{"compound": "bixbyite In2O3", "system": "molybdenum–magnesium complex (Mo_In–Mg_In)", "method": "DFT-HSE06", "remark": "at or just beyond a band edge in HSE06", "transition level above valence band (+1/0) [eV]": 2.76, "transition level below conduction band (+1/0) [eV]": -0.16}
{"compound": "SbO(AsO4)", "space_group": "P212121, #19", "system": "missing oxygen atom (v_O), under growth conditions most conducive to the defect, on the 4a site at (0.19, 0.02, 0.81)", "method": "r2SCAN with HSE06 band edges", "formation energy with Fermi level at valence band top (charge +2) [eV]": -3.00, "formation energy with Fermi level at valence band top (charge +1) [eV]": -0.18, "formation energy with Fermi level at valence band top (charge 0) [eV]": 1.26, "formation energy with Fermi level at valence band top (charge -1) [eV]": 4.84, "formation energy with Fermi level at valence band top (charge -2) [eV]": 8.85}
{"compound": "Cu5Cr2O10", "space_group": "P-1", "system": "(100) surface, ending in Cu over O", "method": "DFT-r2SCAN", "moment within spheres of topmost atoms (Cu) [μB]": 0.29}
{"compound": "Y3PdPt2In3 (10-10)", "space_group": "P-62m, #189", "system": "outermost layer In, subsurface Pt", "method": "DFT-r2SCAN", "work function [eV]": 4.2}
{"compound": "Rh0.75Hf0.25Sn", "space_group": "P213, #198", "system": "random solid solution", "method": "DFT-r2SCAN", "volume [Å³ per atom]": 19}
{"compound": "β-TeO2", "system": "sulfur dopant on an oxygen site (S_O), Wyckoff 8c, x = 0.21, y = 0.08, z = 0.67, in the chemical potential limit that most favors the defect", "method": "r2SCAN+rVV10 with HSE06 band edges", "remark": "further charges may be stable", "formation energy with Fermi level in mid gap [eV]": 1.94}
{"compound": "Sr3V2H2O5", "space_group": "Immm", "system": "(101) surface, ending in half a plane of Sr over H, Sr and O", "method": "DFT-r2SCAN", "outer atoms move out from slab middle (Sr) [Å]": -0.32}
{"compound": "PdAuSe4", "space_group": "P2/m", "system": "(001) surface, ending in Se over Au and, on the other side, ending in Se over Pd", "method": "DFT-r2SCAN", "mean surface energy [J/m²]": 0.39, "mean tensile surface stress averaged over directions [N/m]": 1.7}
{"compound": "HfO2", "space_group": "Pca21", "system": "Si on Hf's site next to a vacancy of Hf", "method": "PBE0", "remark": "Si_Hf–v_Hf(-4) may not be converged; v_Hf(-4) may not be converged; v_Hf can rearrange into a lower defect", "binding energy (positive if they attract) (Si_Hf(0) + v_Hf(-4) → Si_Hf–v_Hf(-4)) [eV]": 1.41}
{"compound": "LuNbO4", "space_group": "P2/c", "system": "N on O's site, site 4g at 0.26 0.44 0.98", "method": "DFT-HSE06", "remark": "further charges may be stable", "transition level above valence band (+3/+2) [eV]": 1.75, "transition level below conduction band (+3/+2) [eV]": 3.22, "transition level above valence band (+2/-1) [eV]": 1.95, "transition level below conduction band (+2/-1) [eV]": 3.02}
{"compound": "Sc4C3", "space_group": "I-43d", "method": "DFT-r2SCAN", "formation energy [eV per atom]": -0.6}
{"compound": "Ba2CaRuO6 (111)", "space_group": "Fm-3m, #225", "system": "outermost layer Ba, subsurface 3 O", "method": "DFT-r2SCAN", "work function [eV]": 4.3}
{"compound": "TaCrAlC", "space_group": "P63/mmc, #194", "system": "random solid solution", "method": "DFT-r2SCAN", "volume [Å³ per atom]": 13}
{"compound": "ZnSe", "system": "cobalt dopant on a zinc site (Co_Zn)", "method": "r2SCAN with HSE06 band edges", "remark": "further charges may be stable", "transition level above valence band (0/-1) [eV]": 2.21, "transition level below conduction band (0/-1) [eV]": 0.20}
{"compound": "La4GeAsSe2", "space_group": "P2/m", "system": "(001) surface, ending in half a plane of AsSe over 2 La", "method": "r2SCAN+rVV10", "surface energy [J/m²]": 1.4}
{"compound": "NiSnBr6", "space_group": "P-31c", "method": "r2SCAN+U+rVV10", "magnetic moment [μB per atom]": 0.0}